formula, system, functional, remark, mean length of the stretching bonds [Å], Cartesian force constant between the bond's two atoms (along the bond) [eV/Å²]
clean Si(001)-2×1, "band of the Ge-Si stretch of SiH3 bonded to Ge (one mode per cell) at the reacting site after the step SiH4(g) → SiH3* + H* (at neighbouring atoms of two dimers in one row (bare Si and bare Ge)), 2.4 nm² cell", r²SCAN+rVV10, the product may have lower forms, 2.372, 8.5